Relaxed structures from a DFT study of the reaction O-AlMe2* + tBuOH → O-AlMe(OtBu)* + CH4 (co-reactant's ligand exchange; following O-H* + AlMe3 → O-AlMe2* + CH4; the grafted Al is bonded to one O and one OH of the surface) on α-cristobalite SiO2(101) with 4.9 single silanols per nm²

They can include metastable forms, forms that only their symmetry keeps from distorting, and reference structures, such as a clean host or a free molecule. Many lattices were held, and may come from another functional. Learned potentials proposed many of the starting structures, and made any amorphous part.

A slab (1 Al, 6 C, 31 H, 65 O and 32 Si atoms), relaxed in r2SCAN+rVV10 with the first 40 atoms held:
135
Lattice="12.8567 0 0 -2.0524 12.6918 0 0 0 25" pbc="T T F"
H 7.08 2.814 6
H 3.353 5.987 6
H -0.375 9.16 6
H 8.755 12.333 6
H 1.73 0.184 6.474
H 10.859 3.357 6.474
H 7.132 6.53 6.474
H 3.405 9.703 6.474
O 5.86 1.102 7.332
O 2.133 4.275 7.332
O 11.262 7.448 7.332
O 7.535 10.621 7.332
Si 6.589 2.542 7.355
Si 2.862 5.715 7.355
Si -0.866 8.888 7.355
Si 8.264 12.061 7.355
Si 2.254 0.295 7.843
O 9.267 0.518 7.774
Si 11.383 3.467 7.843
O 5.539 3.691 7.774
Si 7.656 6.64 7.843
O 1.812 6.864 7.774
Si 3.929 9.813 7.843
O 10.941 10.037 7.774
O 0 2.816 7.898
O 9.129 5.989 7.898
O 5.402 9.162 7.898
O 1.675 12.335 7.898
Si 5.232 0.017 8.345
O 2.383 1.84 8.29
Si 1.505 3.19 8.345
O 11.512 5.013 8.29
Si 10.634 6.363 8.345
O 7.785 8.186 8.29
Si 6.907 9.536 8.345
O 4.058 11.358 8.29
O 7.806 2.577 8.414
O 4.078 5.75 8.414
O 0.351 8.923 8.414
O 9.481 12.096 8.414
Si 9.104 1.72 8.848
Si 5.382 4.896 8.849
O 10.41 2.672 8.868
O 6.683 5.852 8.865
Si 1.65 8.064 8.856
O 2.954 9.019 8.865
Si 10.776 11.238 8.854
O -0.774 12.19 8.868
O 5.241 0.638 9.836
O 1.533 3.797 9.841
O 10.671 7.007 9.822
O 6.935 10.191 9.819
O 8.886 1.147 10.343
O 1.46 7.477 10.349
O 10.535 10.673 10.347
O 5.216 4.332 10.353
O 9.255 5.301 11.221
O 5.478 8.507 11.2
Si 4.585 0.403 11.293
O 0.111 2.132 11.307
Si 0.891 3.552 11.298
Si 10.011 6.734 11.261
Si 6.272 9.916 11.256
O 1.748 11.685 11.3
O 3.604 1.637 11.641
O -0.14 4.757 11.615
O 8.964 7.914 11.602
O 5.245 11.11 11.621
Si 9.414 1.333 11.861
Si 5.707 4.558 11.88
Si 1.94 7.693 11.884
Si 11.063 10.819 11.872
O 10.876 0.685 12.03
O -0.327 10.177 12.002
O 7.174 3.935 12.138
O 3.419 7.078 12.113
O 9.545 2.89 12.273
O 5.823 6.124 12.266
O 2.055 9.251 12.265
O -1.673 12.371 12.322
O 5.779 0.437 12.398
Si 12.407 1.062 12.392
O 2.051 3.6 12.425
Si 8.729 4.28 12.371
O 11.168 6.76 12.391
Si 4.956 7.484 12.353
O 7.433 9.922 12.382
Si 1.186 10.618 12.405
Si -0.368 5.893 12.748
Si 8.743 9.043 12.744
Si 5.047 12.264 12.731
O 8.371 0.558 12.833
Si 3.397 2.774 12.782
O 4.657 3.79 12.83
O 0.903 6.887 12.836
O 10.026 10.023 12.835
O 8.968 4.973 13.83
O 5.16 8.217 13.801
O 12.536 1.745 13.864
O 1.316 11.239 13.85
H 9.885 4.949 14.147
H 6.065 8.194 14.147
O 3.176 2.127 14.246
O -0.729 5.175 14.168
O 8.381 8.322 14.161
H 4.784 10.606 14.224
O 4.783 11.575 14.202
H -0.317 4.319 14.34
H 8.713 7.425 14.29
H 0.18 1.261 14.533
H 3.758 1.402 14.52
H 3.407 12.306 15.009
H 5.703 2.5 15.335
H 7.073 1.364 15.373
H -1.279 12.06 15.456
O 4.744 0.035 15.554
Al 1.181 11.479 15.568
H 1.702 0.855 15.766
C 6.293 1.839 15.974
C -0.445 12.488 16.03
H 1.108 9.075 16.419
H 2.774 9.621 16.418
C 1.747 9.94 16.637
C 5.414 0.8 16.652
H 6.786 2.45 16.734
H 3.692 2.097 16.833
H 4.939 12.027 16.867
H -0.735 12.437 17.085
C 4.301 1.439 17.456
C 4.176 12.515 17.479
H 1.683 10.101 17.72
H 3.655 0.682 17.908
H 3.537 11.749 17.923
H 6.734 0.363 18.284
H 4.741 2.033 18.26

A slab (1 Al, 6 C, 31 H, 65 O and 32 Si atoms), relaxed in r2SCAN+rVV10 with the first 40 atoms held:
135
Lattice="12.8567 0 0 -2.0524 12.6918 0 0 0 25" pbc="T T F"
H 7.08 2.814 6
H 3.353 5.987 6
H -0.375 9.16 6
H 8.755 12.333 6
H 1.73 0.184 6.474
H 10.859 3.357 6.474
H 7.132 6.53 6.474
H 3.405 9.703 6.474
O 5.86 1.102 7.332
O 2.133 4.275 7.332
O 11.262 7.448 7.332
O 7.535 10.621 7.332
Si 6.589 2.542 7.355
Si 2.862 5.715 7.355
Si -0.866 8.888 7.355
Si 8.264 12.061 7.355
Si 2.254 0.295 7.843
O 9.267 0.518 7.774
Si 11.383 3.467 7.843
O 5.539 3.691 7.774
Si 7.656 6.64 7.843
O 1.812 6.864 7.774
Si 3.929 9.813 7.843
O 10.941 10.037 7.774
O 0 2.816 7.898
O 9.129 5.989 7.898
O 5.402 9.162 7.898
O 1.675 12.335 7.898
Si 5.232 0.017 8.345
O 2.383 1.84 8.29
Si 1.505 3.19 8.345
O 11.512 5.013 8.29
Si 10.634 6.363 8.345
O 7.785 8.186 8.29
Si 6.907 9.536 8.345
O 4.058 11.358 8.29
O 7.806 2.577 8.414
O 4.078 5.75 8.414
O 0.351 8.923 8.414
O 9.481 12.096 8.414
Si 5.379 4.891 8.85
Si 10.775 11.238 8.848
Si 9.109 1.721 8.851
O 10.409 2.679 8.864
O 6.68 5.85 8.865
Si 1.651 8.065 8.856
O 2.954 9.02 8.867
O -0.773 12.187 8.869
O 5.242 0.645 9.828
O 1.549 3.828 9.827
O 10.68 7.015 9.817
O 6.892 10.173 9.833
O 5.203 4.288 10.338
O 10.515 10.665 10.335
O 8.947 1.15 10.353
O 1.463 7.492 10.358
O 0.144 2.122 11.234
O 9.207 5.347 11.199
Si 4.611 0.417 11.293
Si 0.893 3.558 11.27
Si 10.003 6.757 11.251
O 5.472 8.556 11.329
Si 6.275 9.963 11.31
O 1.803 11.679 11.329
O 3.582 1.622 11.619
O -0.149 4.747 11.605
O 8.986 7.959 11.59
O 5.294 11.182 11.703
Si 11.074 10.825 11.844
Si 9.452 1.384 11.876
Si 5.698 4.521 11.862
Si 1.942 7.681 11.896
O -0.313 10.175 11.928
O 10.916 0.754 12.129
O 7.17 3.907 12.12
O 3.413 7.06 12.128
O 9.585 2.956 12.231
O 5.814 6.093 12.195
Si 8.713 4.308 12.346
O 2.046 9.236 12.318
O -1.633 12.381 12.263
O 5.802 0.511 12.379
Si 12.472 1.085 12.37
O 2.04 3.59 12.414
O 11.16 6.749 12.384
Si 4.956 7.448 12.398
O 7.479 9.966 12.391
Si 1.181 10.605 12.377
Si -0.379 5.88 12.741
Si 8.774 9.072 12.75
O 8.399 0.649 12.847
Si 3.382 2.752 12.764
O 4.653 3.752 12.831
O 0.893 6.874 12.838
O 10.067 10.042 12.844
Si 5.065 12.351 12.803
O -0.142 1.765 13.837
O 8.932 5.008 13.808
O 1.194 11.221 13.847
O 5.13 7.996 13.917
H 0.777 1.753 14.144
H 9.843 4.979 14.138
O 3.082 2.074 14.21
O -0.733 5.159 14.162
H 8.692 7.405 14.239
H 6.026 8.232 14.193
O 8.435 8.333 14.161
H -0.384 4.269 14.293
O 4.797 11.739 14.275
H 3.752 1.465 14.588
H 4.064 12.201 14.737
H 5.658 2.614 15.404
H 1.848 9.105 15.489
H 3.261 10.27 15.462
Al 1.462 11.579 15.476
O 4.674 0.177 15.574
H 7.005 1.469 15.565
H 3.526 8.588 15.609
C 2.822 9.365 15.909
C 6.184 1.954 16.1
C 5.232 0.923 16.694
H -0.359 10.265 16.662
H 3.551 2.286 16.791
H 6.614 2.572 16.892
C 0.166 11.205 16.855
H -0.594 11.995 16.883
H 2.771 9.442 16.994
H 4.707 12.116 17.037
C 4.103 1.611 17.451
C 3.928 12.642 17.596
H 3.405 0.878 17.866
H 0.601 11.144 17.856
H 3.24 11.904 18.024
H 4.509 2.198 18.278
H 6.454 0.484 18.424

A slab (1 Al, 6 C, 31 H, 65 O and 32 Si atoms), relaxed in r2SCAN+rVV10 with the first 40 atoms held:
135
Lattice="12.8567 0 0 -2.0524 12.6918 0 0 0 25" pbc="T T F"
H 7.08 2.814 6
H 3.353 5.987 6
H -0.375 9.16 6
H 8.755 12.333 6
H 1.73 0.184 6.474
H 10.859 3.357 6.474
H 7.132 6.53 6.474
H 3.405 9.703 6.474
O 5.86 1.102 7.332
O 2.133 4.275 7.332
O 11.262 7.448 7.332
O 7.535 10.621 7.332
Si 6.589 2.542 7.355
Si 2.862 5.715 7.355
Si -0.866 8.888 7.355
Si 8.264 12.061 7.355
Si 2.254 0.295 7.843
O 9.267 0.518 7.774
Si 11.383 3.467 7.843
O 5.539 3.691 7.774
Si 7.656 6.64 7.843
O 1.812 6.864 7.774
Si 3.929 9.813 7.843
O 10.941 10.037 7.774
O 0 2.816 7.898
O 9.129 5.989 7.898
O 5.402 9.162 7.898
O 1.675 12.335 7.898
Si 5.232 0.017 8.345
O 2.383 1.84 8.29
Si 1.505 3.19 8.345
O 11.512 5.013 8.29
Si 10.634 6.363 8.345
O 7.785 8.186 8.29
Si 6.907 9.536 8.345
O 4.058 11.358 8.29
O 7.806 2.577 8.414
O 4.078 5.75 8.414
O 0.351 8.923 8.414
O 9.481 12.096 8.414
Si 1.648 8.064 8.849
Si 9.106 1.72 8.855
O 10.408 2.674 8.866
Si 5.377 4.892 8.854
O 6.681 5.848 8.865
O 2.955 9.016 8.867
Si 10.785 11.238 8.853
O -0.776 12.201 8.863
O 5.245 0.679 9.817
O 1.528 3.839 9.818
O 10.641 7.008 9.825
O 6.918 10.168 9.829
O 1.421 7.465 10.33
O 8.923 1.15 10.362
O 5.182 4.322 10.354
O 10.632 10.656 10.353
O 0.065 2.172 11.225
O 9.206 5.327 11.237
O 1.768 11.674 11.202
Si 4.569 0.412 11.256
Si 0.85 3.59 11.253
Si 9.984 6.75 11.271
O 5.501 8.501 11.288
Si 6.277 9.92 11.285
O 3.552 1.611 11.624
O -0.172 4.794 11.583
O 8.954 7.942 11.64
O 5.253 11.129 11.62
Si 9.404 1.36 11.896
Si 5.654 4.526 11.891
Si 1.921 7.676 11.854
Si -1.726 10.878 11.884
O 7.128 3.911 12.125
O 3.388 7.026 12.052
O 10.874 0.754 12.156
O 2.084 9.234 12.216
O -0.26 10.282 12.163
O -1.649 12.449 12.249
O 9.501 2.921 12.293
O 5.772 6.087 12.287
O 5.758 0.451 12.365
Si 12.428 1.131 12.374
O 2.008 3.613 12.38
Si 8.668 4.302 12.38
O 11.149 6.775 12.392
Si 4.911 7.45 12.38
O 7.468 9.977 12.379
Si 1.307 10.651 12.397
Si -0.39 5.907 12.743
Si 8.788 9.111 12.748
Si 5.015 12.283 12.721
O 8.358 0.555 12.848
Si 3.322 2.75 12.758
O 4.609 3.729 12.836
O 0.882 6.903 12.83
O 10.064 10.093 12.819
O -0.186 1.817 13.834
O 8.858 5.008 13.838
O 5.129 8.127 13.837
O 1.704 11.318 13.782
H 0.73 1.784 14.155
O 2.925 2.095 14.19
H 9.766 5.038 14.173
O -0.735 5.175 14.156
O 8.542 8.488 14.236
O 4.662 11.568 14.169
H -0.382 4.287 14.294
H 8.382 7.538 14.292
H 4.399 8.295 14.445
H 3.513 1.458 14.618
H 5.444 11.046 14.651
H 7.982 12.457 14.725
H 6.983 9.663 14.94
H 9.096 11.104 15.018
Al 2.939 11.35 15.033
H 2.728 8.781 15.266
O 6.474 10.362 15.389
C 8.426 11.823 15.496
H 5.229 1.2 15.614
C 3.099 9.593 15.91
C 4.843 0.298 16.112
H 9.03 12.455 16.152
H 8.052 0.123 16.269
H 4.11 9.339 16.253
C 7.345 11.115 16.299
H 3.819 0.511 16.445
H 8.552 9.385 16.766
H 2.462 9.547 16.802
H 5.433 0.212 17.032
C 6.425 12.108 16.987
C 7.938 10.125 17.287
H 5.607 11.587 17.491
H 6.985 12.678 17.731
H 7.146 9.607 17.833
H 8.573 10.648 18.007

A slab (1 Al, 6 C, 31 H, 65 O and 32 Si atoms), relaxed in r2SCAN+rVV10 with the first 40 atoms held:
135
Lattice="12.8567 0 0 -2.0524 12.6918 0 0 0 25" pbc="T T F"
H 7.08 2.814 6
H 3.353 5.987 6
H -0.375 9.16 6
H 8.755 12.333 6
H 1.73 0.184 6.474
H 10.859 3.357 6.474
H 7.132 6.53 6.474
H 3.405 9.703 6.474
O 5.86 1.102 7.332
O 2.133 4.275 7.332
O 11.262 7.448 7.332
O 7.535 10.621 7.332
Si 6.589 2.542 7.355
Si 2.862 5.715 7.355
Si -0.866 8.888 7.355
Si 8.264 12.061 7.355
Si 2.254 0.295 7.843
O 9.267 0.518 7.774
Si 11.383 3.467 7.843
O 5.539 3.691 7.774
Si 7.656 6.64 7.843
O 1.812 6.864 7.774
Si 3.929 9.813 7.843
O 10.941 10.037 7.774
O 0 2.816 7.898
O 9.129 5.989 7.898
O 5.402 9.162 7.898
O 1.675 12.335 7.898
Si 5.232 0.017 8.345
O 2.383 1.84 8.29
Si 1.505 3.19 8.345
O 11.512 5.013 8.29
Si 10.634 6.363 8.345
O 7.785 8.186 8.29
Si 6.907 9.536 8.345
O 4.058 11.358 8.29
O 7.806 2.577 8.414
O 4.078 5.75 8.414
O 0.351 8.923 8.414
O 9.481 12.096 8.414
Si 9.104 1.72 8.848
Si 5.382 4.896 8.85
O 10.409 2.672 8.867
O 6.683 5.852 8.864
Si 1.65 8.064 8.856
O 2.954 9.019 8.865
Si 10.776 11.237 8.854
O -0.774 12.19 8.867
O 5.243 0.639 9.836
O 1.533 3.796 9.841
O 10.672 7.009 9.821
O 6.937 10.189 9.819
O 8.884 1.145 10.343
O 1.46 7.474 10.348
O 10.537 10.672 10.347
O 5.217 4.334 10.354
O 9.264 5.299 11.219
O 5.481 8.506 11.202
Si 4.589 0.404 11.293
O 0.115 2.133 11.311
Si 0.895 3.553 11.3
Si 10.015 6.734 11.261
Si 6.275 9.914 11.257
O 1.751 11.687 11.3
O 3.61 1.639 11.642
O -0.135 4.759 11.618
O 8.966 7.912 11.604
O 5.247 11.109 11.62
Si 9.418 1.331 11.859
Si 5.712 4.558 11.88
Si 1.944 7.692 11.882
Si 11.067 10.818 11.871
O 10.881 0.681 12.021
O -0.323 10.176 11.999
O 7.18 3.935 12.132
O 3.422 7.076 12.109
O 9.55 2.887 12.27
O 5.828 6.124 12.268
O 2.06 9.251 12.257
O -1.668 12.369 12.321
O 5.785 0.437 12.397
Si 12.41 1.06 12.391
O 2.057 3.602 12.424
Si 8.735 4.278 12.369
O 11.174 6.762 12.389
Si 4.958 7.482 12.353
O 7.436 9.921 12.383
Si 1.19 10.616 12.402
Si 8.747 9.042 12.746
Si 5.052 12.262 12.73
O 8.378 0.555 12.834
Si 3.402 2.775 12.783
O 4.663 3.791 12.832
Si -0.363 5.896 12.75
O 0.908 6.889 12.837
O 10.03 10.021 12.835
O 8.973 4.97 13.829
O 5.156 8.215 13.803
O 12.533 1.74 13.864
O 1.323 11.23 13.85
H 9.889 4.946 14.148
O 3.181 2.129 14.247
O -0.73 5.182 14.171
H 6.06 8.19 14.153
O 8.383 8.323 14.163
H 4.786 10.604 14.221
O 4.787 11.573 14.201
H 8.722 7.43 14.299
H -0.308 4.335 14.357
H 0.159 1.245 14.54
H 3.763 1.404 14.521
H 3.41 12.303 15.005
H 7.049 1.396 15.36
H 5.666 2.518 15.361
H -1.278 12.038 15.452
O 4.747 0.029 15.551
Al 1.184 11.475 15.567
H 1.691 0.844 15.746
C 6.272 1.852 15.981
C -0.447 12.478 16.021
H 2.758 9.59 16.401
H 1.078 9.091 16.484
C 1.749 9.943 16.649
C 5.416 0.791 16.652
H 6.77 2.455 16.744
H 4.97 12.046 16.833
H 3.671 2.052 16.863
H -0.736 12.436 17.077
C 4.3 1.402 17.474
C 4.202 12.508 17.459
H 1.733 10.138 17.727
H 3.674 0.629 17.929
H 3.581 11.723 17.893
H 6.754 0.353 18.269
H 4.738 2 18.276

A slab (1 Al, 6 C, 31 H, 65 O and 32 Si atoms), relaxed in r2SCAN+rVV10 with the first 40 atoms held:
135
Lattice="12.8567 0 0 -2.0524 12.6918 0 0 0 25" pbc="T T F"
H 7.08 2.814 6
H 3.353 5.987 6
H -0.375 9.16 6
H 8.755 12.333 6
H 1.73 0.184 6.474
H 10.859 3.357 6.474
H 7.132 6.53 6.474
H 3.405 9.703 6.474
O 5.86 1.102 7.332
O 2.133 4.275 7.332
O 11.262 7.448 7.332
O 7.535 10.621 7.332
Si 6.589 2.542 7.355
Si 2.862 5.715 7.355
Si -0.866 8.888 7.355
Si 8.264 12.061 7.355
Si 2.254 0.295 7.843
O 9.267 0.518 7.774
Si 11.383 3.467 7.843
O 5.539 3.691 7.774
Si 7.656 6.64 7.843
O 1.812 6.864 7.774
Si 3.929 9.813 7.843
O 10.941 10.037 7.774
O 0 2.816 7.898
O 9.129 5.989 7.898
O 5.402 9.162 7.898
O 1.675 12.335 7.898
Si 5.232 0.017 8.345
O 2.383 1.84 8.29
Si 1.505 3.19 8.345
O 11.512 5.013 8.29
Si 10.634 6.363 8.345
O 7.785 8.186 8.29
Si 6.907 9.536 8.345
O 4.058 11.358 8.29
O 7.806 2.577 8.414
O 4.078 5.75 8.414
O 0.351 8.923 8.414
O 9.481 12.096 8.414
Si 10.778 11.238 8.85
Si 9.108 1.721 8.851
O 10.409 2.676 8.865
Si 5.378 4.895 8.857
O 6.683 5.847 8.865
Si 1.645 8.065 8.851
O 2.957 9.012 8.869
O -0.773 12.191 8.866
O 5.261 0.638 9.835
O 1.554 3.827 9.825
O 10.662 7.007 9.822
O 6.947 10.143 9.84
O 1.394 7.481 10.336
O 10.542 10.667 10.337
O 8.93 1.149 10.354
O 5.19 4.361 10.375
O 0.133 2.11 11.207
O 9.224 5.319 11.221
Si 4.62 0.352 11.289
Si 0.893 3.539 11.262
Si 10.006 6.739 11.266
O 5.524 8.469 11.288
Si 6.326 9.877 11.3
O 1.822 11.615 11.265
O 3.599 1.553 11.646
O -0.149 4.722 11.605
O 8.984 7.931 11.63
O 5.298 11.085 11.631
Si 11.096 10.835 11.85
Si 9.439 1.36 11.877
Si 5.664 4.536 11.916
Si 1.904 7.652 11.86
O 3.378 6.998 11.99
O -0.297 10.178 11.96
O 10.909 0.745 12.11
O 7.146 3.936 12.134
O 9.529 2.921 12.277
O 2.051 9.194 12.298
O -1.62 12.395 12.259
O 5.812 0.398 12.395
Si 12.466 1.084 12.355
O 2.047 3.551 12.399
Si 8.695 4.301 12.371
O 5.736 6.083 12.394
O 11.175 6.729 12.383
Si 4.878 7.455 12.37
O 7.477 9.895 12.429
Si 1.215 10.588 12.385
Si -0.379 5.848 12.748
Si 5.096 12.247 12.727
O 8.398 0.567 12.832
Si 3.369 2.696 12.77
O 4.64 3.695 12.846
O 0.9 6.835 12.838
Si 8.817 9.051 12.797
O 10.066 10.075 12.833
O -0.168 1.791 13.811
O 8.895 5 13.832
O 4.94 8.274 13.784
O 1.328 11.258 13.815
H 0.719 1.689 14.186
O 3.048 2.023 14.217
H 9.806 5.039 14.157
O -0.734 5.115 14.16
H 4.913 10.592 14.226
O 4.86 11.56 14.204
H -0.426 4.206 14.268
H 8.481 7.417 14.275
O 8.688 8.358 14.251
H 3.587 1.263 14.484
H 4.382 7.983 14.513
H 3.549 12.275 15.009
H 5.736 2.407 15.281
H 7.145 1.324 15.393
H 2.257 8.722 15.426
Al 1.518 11.166 15.548
O 2.798 12.629 15.561
C 6.334 1.792 15.959
H 3.625 9.693 15.994
C 2.538 9.561 16.079
H -0.932 11.123 16.171
H 1.69 0.088 16.283
C -0.087 11.741 16.501
C 5.471 0.75 16.651
H 6.787 2.448 16.706
H 3.707 1.997 16.76
H 5.028 12.024 16.938
H 2.346 9.234 17.106
C 4.331 1.388 17.418
C 4.241 12.508 17.521
H -0.039 11.641 17.59
H 3.705 0.635 17.899
H 3.611 11.737 17.971
H 4.748 2.036 18.192
H 6.767 0.385 18.324

A slab (1 Al, 6 C, 31 H, 65 O and 32 Si atoms), relaxed in r2SCAN+rVV10 with the first 40 atoms held:
135
Lattice="12.8567 0 0 -2.0524 12.6918 0 0 0 25" pbc="T T F"
H 7.08 2.814 6
H 3.353 5.987 6
H -0.375 9.16 6
H 8.755 12.333 6
H 1.73 0.184 6.474
H 10.859 3.357 6.474
H 7.132 6.53 6.474
H 3.405 9.703 6.474
O 5.86 1.102 7.332
O 2.133 4.275 7.332
O 11.262 7.448 7.332
O 7.535 10.621 7.332
Si 6.589 2.542 7.355
Si 2.862 5.715 7.355
Si -0.866 8.888 7.355
Si 8.264 12.061 7.355
Si 2.254 0.294 7.843
O 9.266 0.518 7.774
Si 11.383 3.467 7.843
O 5.539 3.691 7.774
Si 7.656 6.64 7.843
O 1.812 6.864 7.774
Si 3.929 9.813 7.843
O 10.942 10.037 7.774
O 0 2.816 7.898
O 9.129 5.989 7.898
O 5.402 9.162 7.898
O 1.675 12.335 7.898
Si 5.232 0.017 8.345
O 2.383 1.84 8.29
Si 1.505 3.19 8.345
O 11.512 5.013 8.29
Si 10.634 6.363 8.345
O 7.785 8.186 8.29
Si 6.907 9.536 8.345
O 4.058 11.358 8.29
O 7.806 2.577 8.414
O 4.078 5.75 8.414
O 0.351 8.923 8.414
O 9.48 12.096 8.414
Si 1.648 8.064 8.849
Si 9.106 1.719 8.856
O 10.408 2.674 8.867
Si 5.378 4.893 8.854
O 6.681 5.848 8.867
O 2.956 9.016 8.868
Si 10.785 11.239 8.854
O -0.776 12.201 8.864
O 5.245 0.68 9.817
O 1.529 3.838 9.819
O 10.641 7.009 9.826
O 6.92 10.17 9.828
O 1.423 7.463 10.33
O 8.923 1.15 10.363
O 5.182 4.325 10.355
O 10.633 10.656 10.354
O 0.063 2.176 11.23
O 9.211 5.328 11.242
O 1.768 11.676 11.203
Si 4.57 0.413 11.257
Si 0.851 3.592 11.255
Si 9.988 6.751 11.274
O 5.51 8.499 11.285
Si 6.281 9.921 11.284
O 3.554 1.613 11.627
O -0.168 4.799 11.585
O 8.958 7.943 11.644
O 5.254 11.126 11.622
Si 9.405 1.359 11.897
Si 5.656 4.527 11.892
Si 1.926 7.677 11.852
Si -1.724 10.879 11.883
O 7.129 3.912 12.125
O 3.393 7.027 12.05
O 10.875 0.752 12.158
O 2.087 9.235 12.211
O -0.258 10.282 12.165
O -1.646 12.451 12.246
O 9.501 2.919 12.295
O 5.774 6.087 12.293
O 5.759 0.449 12.365
Si 12.429 1.13 12.375
O 2.009 3.614 12.381
Si 8.669 4.302 12.382
O 11.153 6.78 12.393
Si 4.915 7.453 12.379
O 7.472 9.98 12.378
Si 1.309 10.65 12.396
Si -0.385 5.912 12.744
Si 8.791 9.115 12.75
Si 5.016 12.282 12.723
O 8.359 0.553 12.849
Si 3.325 2.753 12.76
O 4.612 3.73 12.838
O 0.889 6.906 12.832
O 10.067 10.097 12.821
O -0.187 1.81 13.839
O 8.858 5.004 13.842
O 5.129 8.144 13.829
O 1.705 11.312 13.784
H 0.729 1.776 14.16
O 2.928 2.102 14.194
H 9.765 5.034 14.178
O -0.729 5.182 14.159
O 8.545 8.493 14.239
O 4.662 11.57 14.172
H -0.367 4.299 14.302
H 8.386 7.543 14.295
H 4.406 8.274 14.453
H 3.523 1.478 14.63
H 5.444 11.05 14.654
H 7.998 12.443 14.74
H 6.986 9.669 14.945
Al 2.936 11.349 15.037
H 9.106 11.09 15.054
H 2.725 8.79 15.28
O 6.474 10.364 15.397
C 8.432 11.813 15.52
H 5.226 1.2 15.606
C 3.106 9.599 15.923
C 4.839 0.302 16.108
H 4.124 9.349 16.243
H 9.03 12.449 16.178
H 8.057 0.128 16.272
C 7.34 11.112 16.314
H 3.815 0.516 16.441
H 8.528 9.374 16.793
H 2.485 9.551 16.826
H 5.429 0.221 17.029
C 6.42 12.11 16.994
C 7.918 10.119 17.309
H 5.595 11.593 17.491
H 6.975 12.677 17.743
H 7.117 9.61 17.85
H 8.553 10.637 18.032

A slab (1 Al, 5 C, 27 H, 65 O and 32 Si atoms), relaxed in r2SCAN+rVV10 with the first 40 atoms held:
130
Lattice="12.8567 0 0 -2.0524 12.6918 0 0 0 25" pbc="T T F"
H 7.08 2.814 6
H 3.353 5.987 6
H -0.375 9.16 6
H 8.755 12.333 6
H 1.73 0.184 6.474
H 10.859 3.357 6.474
H 7.132 6.53 6.474
H 3.405 9.703 6.474
O 5.86 1.102 7.332
O 2.133 4.275 7.332
O 11.262 7.448 7.332
O 7.535 10.621 7.332
Si 6.589 2.542 7.355
Si 2.862 5.715 7.355
Si -0.866 8.888 7.355
Si 8.264 12.061 7.355
Si 2.254 0.295 7.843
O 9.267 0.518 7.774
Si 11.383 3.467 7.843
O 5.539 3.691 7.774
Si 7.656 6.64 7.843
O 1.812 6.864 7.774
Si 3.929 9.813 7.843
O 10.941 10.037 7.774
O 0 2.816 7.898
O 9.129 5.989 7.898
O 5.402 9.162 7.898
O 1.675 12.335 7.898
Si 5.232 0.017 8.345
O 2.383 1.84 8.29
Si 1.505 3.19 8.345
O 11.512 5.013 8.29
Si 10.634 6.363 8.345
O 7.785 8.186 8.29
Si 6.907 9.536 8.345
O 4.058 11.358 8.29
O 7.806 2.577 8.414
O 4.078 5.75 8.414
O 0.351 8.923 8.414
O 9.481 12.096 8.414
Si 9.105 1.719 8.856
O 10.407 2.674 8.867
Si 5.379 4.895 8.854
O 6.682 5.85 8.864
Si 1.65 8.065 8.852
O 2.955 9.02 8.865
Si 10.782 11.237 8.856
O -0.776 12.197 8.864
O 5.226 0.674 9.817
O 1.521 3.828 9.825
O 10.644 6.997 9.828
O 6.94 10.191 9.817
O 1.451 7.473 10.341
O 8.914 1.147 10.363
O 5.194 4.351 10.364
O 10.602 10.652 10.352
O 0.024 2.192 11.238
O 5.454 8.517 11.19
Si 6.251 9.924 11.24
O 1.682 11.736 11.235
Si 4.52 0.455 11.251
Si 0.83 3.6 11.262
O 9.18 5.341 11.257
Si 9.966 6.762 11.267
O 3.552 1.693 11.596
O -0.18 4.826 11.568
O 8.945 7.974 11.589
O 5.211 11.125 11.562
Si 9.377 1.357 11.904
Si 5.633 4.574 11.909
Si 1.908 7.726 11.875
Si 11.066 10.876 11.894
O 3.383 7.119 12.138
O 10.845 0.767 12.184
O 7.099 3.96 12.187
O 2.038 9.295 12.201
O -0.327 10.277 12.181
O -1.695 12.45 12.24
O 5.727 0.467 12.347
O 9.447 2.917 12.301
O 5.761 6.141 12.3
Si 12.404 1.141 12.387
O 1.965 3.619 12.409
Si 8.651 4.318 12.408
O 11.12 6.793 12.4
Si 4.923 7.516 12.36
O 7.389 9.957 12.387
Si 1.227 10.687 12.411
Si -0.404 5.932 12.733
Si 8.722 9.097 12.738
Si 4.973 12.281 12.653
O 8.321 0.525 12.835
Si 3.303 2.781 12.786
O 4.559 3.811 12.838
O 0.857 6.942 12.827
O 9.986 10.099 12.825
O -0.186 1.814 13.846
O 5.151 8.296 13.786
O 1.59 11.329 13.816
O 8.907 5.007 13.864
O -0.748 5.191 14.144
H 4.881 10.551 14.136
O 4.55 11.468 14.071
H 0.726 1.757 14.172
O 2.988 2.083 14.197
H 9.823 4.974 14.18
H 6.041 8.207 14.16
O 8.361 8.378 14.155
H -0.339 4.332 14.308
H 8.738 7.505 14.321
H 3.67 1.497 14.65
H 7.129 1.812 14.89
H 5.798 2.982 14.851
Al 2.81 11.604 15.018
O 4.791 0.603 15.414
C 6.418 2.368 15.508
H 2.893 9.192 15.84
H 6.99 3.034 16.161
C 5.554 1.416 16.329
C 3.03 10.171 16.314
H 3.926 2.824 16.566
H 5.086 12.647 16.604
H 4.009 10.159 16.804
H 2.282 10.236 17.111
C 6.434 0.536 17.208
C 4.566 2.195 17.189
H 3.932 1.505 17.752
H 3.777 12.537 17.802
H 7.02 1.153 17.894
H 5.095 2.835 17.899
